Task: estimate the PBEsol result for In3GaSe4 (space group Cmmm) (+3% uniaxial strain along [001], other dimensions held) (remark: doubtful).
Answer: energy difference ΔE with respect to the unstrained lattice 5.162 meV per atom

Q: What does SevenNet-0 (machine-learned potential) give for Sc3InGaN5 (space group I4mm) (+0.5% uniaxial strain along [001])?
A: The energy difference ΔE with respect to the unstrained lattice is 0.233 meV per atom and the σ$_{uniaxial}$ (tensile > 0) is 1.313 GPa.

Q: What does PBEsol give for Sn$_2$GePb (space group P3m1) (-3% uniaxial strain along [0001]) (remark: doubtful)?
A: The energy difference ΔE with respect to the unstrained lattice is 6.761 meV per atom.

Q: What does PET-OMAD-S+D3(BJ) (machine-learned potential) give for triclinic CaGe$_2$O$_5$ (+3% uniaxial strain along [010])?
A: The energy difference ΔE with respect to the unstrained lattice is 5.457 meV per atom and the σ$_{uniaxial}$ (tensile > 0) is 5.420 GPa.

Task: estimate the PET-OMAD-S (machine-learned potential) result for NbW$_2$MoSi$_8$ (space group P2/m) (+0.5% biaxial strain in the (010) plane).
Answer: energy difference ΔE with respect to the unstrained lattice 0.816 meV per atom and average in-plane stress (tensile positive) 1.996 GPa

Task: estimate the PBE result for Mg2ZnO3 (space group Immm) (+2% biaxial strain in the (010) plane, other dimensions held).
Answer: energy difference ΔE with respect to the unstrained lattice 7.698 meV per atom and average in-plane stress (tensile positive) 6.301 GPa

Task: estimate the SevenNet-0 (machine-learned potential) result for Ge$_3$Si$_3$N$_8$ (space group R$\bar{3}$m) (+1% biaxial strain in the (0001) plane).
Answer: energy difference ΔE with respect to the unstrained lattice 3.762 meV per atom and average in-plane stress (tensile positive) 6.305 GPa

Q: What does PBE give for chalcopyrite copper aluminum telluride (+2.4% uniaxial strain along [110], other dimensions held)?
A: The energy difference ΔE with respect to the unstrained lattice is 4.138 meV per atom and the σ$_{uniaxial}$ (tensile > 0) is 1.982 GPa.

Q: What does rev-vdW-DF2 give for Hf4ZrSe10 (space group P-3m1) (-2.4% biaxial strain in the (0001) plane)?
A: The energy difference ΔE with respect to the unstrained lattice is 13.22 meV per atom and the average in-plane stress (tensile positive) is -3.481 GPa.

Task: estimate the PET-MAD-S 1.6 (machine-learned potential) result for PtSn$_4$ (space group Ccce) (-1.2% biaxial strain in the (001) plane).
Answer: energy difference ΔE with respect to the unstrained lattice 2.409 meV per atom and average in-plane stress (tensile positive) -1.377 GPa

Task: estimate the PBEsol result for GaAlAsSb (space group R3m) (+0.8% biaxial strain in the (0001) plane).
Answer: energy difference ΔE with respect to the unstrained lattice 1.214 meV per atom and average in-plane stress (tensile positive) 0.971 GPa

Q: What does PBEsol give for BaZrPI (space group R3m) (-1.6% biaxial strain in the (10-10) plane)?
A: The energy difference ΔE with respect to the unstrained lattice is 3.182 meV per atom and the average in-plane stress (tensile positive) is -1.155 GPa.

Task: estimate the vdW-DF-C09 result for Ruddlesden-Popper dibarium stannate (-3.6% biaxial strain in the (001) plane).
Answer: energy difference ΔE with respect to the unstrained lattice 31.63 meV per atom and average in-plane stress (tensile positive) -9.208 GPa

Task: estimate the rigid-ion Morse (force field) result for ZrO2 (space group P42/nmc) (+2.4% uniaxial strain along [001], other dimensions held) (remark: doubtful: this method may have relaxed the cell to another structure than the given one).
Answer: energy difference ΔE with respect to the unstrained lattice 12.78 meV per atom and σ$_{uniaxial}$ (tensile > 0) 15.20 GPa

Q: What does RPBE give for Na6PBi (space group P-6m2) (+1.5% biaxial strain in the (0001) plane)?
A: The energy difference ΔE with respect to the unstrained lattice is 1.875 meV per atom and the average in-plane stress (tensile positive) is 0.688 GPa.

Task: estimate the PBEsol result for Ba$_2$TiSnO$_6$ (space group P4/mmm) (+3% biaxial strain in the (110) plane, other dimensions held) (remark: doubtful).
Answer: energy difference ΔE with respect to the unstrained lattice 25.57 meV per atom

Q: What does PET-OMat-S (machine-learned potential) give for Nb$_2$Ti$_3$N$_5$ (space group I4/mmm) (+1% uniaxial strain along [100])?
A: The energy difference ΔE with respect to the unstrained lattice is 1.012 meV per atom and the σ$_{uniaxial}$ (tensile > 0) is 3.127 GPa.

Q: What does GFN1-xTB (tight binding) give for In$_4$Ga$_3$AlN$_8$ (space group P$\bar{4}$) (+2% biaxial strain in the (001) plane)?
A: The energy difference ΔE with respect to the unstrained lattice is 4.092 meV per atom and the average in-plane stress (tensile positive) is 2.199 GPa.

Q: What does SevenNet-0 (machine-learned potential) give for InGa$_2$N$_3$ (space group Cm) (+1% biaxial strain in the (100) plane)?
A: The energy difference ΔE with respect to the unstrained lattice is 2.073 meV per atom and the average in-plane stress (tensile positive) is 2.512 GPa.

Q: What does r²SCAN+D4 give for H2CdO2 (space group P-3m1) (-2.4% biaxial strain in the (0001) plane)?
A: The energy difference ΔE with respect to the unstrained lattice is 6.087 meV per atom and the average in-plane stress (tensile positive) is -3.922 GPa.

Q: What does rigid-ion Morse (force field) give for GeSi$_2$O$_6$ (space group C222) (+2% uniaxial strain along [001])?
A: The energy difference ΔE with respect to the unstrained lattice is 1.654 meV per atom and the σ$_{uniaxial}$ (tensile > 0) is 1.837 GPa.

Task: estimate the SevenNet-0 (machine-learned potential) result for Tl$_2$InGaSe$_4$ (space group I$\bar{4}$2m) (+3% uniaxial strain along [001]).
Answer: energy difference ΔE with respect to the unstrained lattice 4.282 meV per atom and σ$_{uniaxial}$ (tensile > 0) 1.601 GPa

Task: estimate the rigid-ion Morse (force field) result for CoNiO$_2$ (space group P2/m) (+1.6% biaxial strain in the (100) plane) (remark: doubtful).
Answer: energy difference ΔE with respect to the unstrained lattice 5.142 meV per atom and average in-plane stress (tensile positive) 5.380 GPa

Task: estimate the PBE+D3(BJ) result for laitakarite (Bi$_4$Se$_3$) (+1.6% biaxial strain in the (0001) plane, other dimensions held).
Answer: energy difference ΔE with respect to the unstrained lattice 4.935 meV per atom and average in-plane stress (tensile positive) 1.612 GPa